Computed values

Q: What does SCAN give for Ag<sub>4</sub>AuNi in P4/mmm, #123?
A: The theoretical band gap is 0.00 eV.

Q: What does MS2 give for alpha-cristobalite GeO2 in P41212?
A: The CBM effective mass is 0.44 m_e.

Task: estimate the DFT (PBEsol) result for TiRu2MoN4 in P-3m1 (at 6 GPa).
Answer: DOS within ~0.2 eV of E<sub>F</sub> 0.758 states/eV per atom

Task: estimate the MACE-MPA-0+D3(BJ) (machine-learned potential) result for Bi<sub>2</sub>CsMg<sub>4</sub>Sb in P4/mmm, #123.
Answer: G<sub>VRH</sub> 14.55 GPa, VRH Young's modulus 37.04 GPa, stiffness matrix element C11 49.92 GPa, stiffness matrix element C12 20.77 GPa, stiffness matrix element C13 17.81 GPa and stiffness matrix element C33 35.58 GPa

Task: estimate the PET-OMat-S (machine-learned potential) result for Mg<sub>2</sub>Pb<sub>2</sub>SSe<sub>3</sub> in P4mm, #99 ((110) biaxial strain, ε = +1.5%).
Answer: total energy per atom referenced to zero strain 3.558 meV/atom and average in-plane stress (σ<sub>xx</sub> + σ<sub>yy</sub>)/2 (tensile > 0) 1.422 GPa

Task: estimate the PET-OMAD-S (machine-learned potential) result for In<sub>2</sub>Mg<sub>3</sub>Si<sub>3</sub> in Immm, #71.
Answer: ΔH<sub>f</sub> 0.04 eV atom⁻¹

As measured, unstrained O2Ti (brookite, Pbca) has a band gap of 3.2 eV.
Task: estimate the mBJ result for brookite O<sub>2</sub>Ti (strained +3.6% in shear between [001] and [100]).
Answer: theoretical band gap 3.26 eV

Q: What does DFT (PBEsol) give for Ti3NbCN2 in Imm2?
A: The ΔH<sub>f</sub> is -1.30 eV atom⁻¹.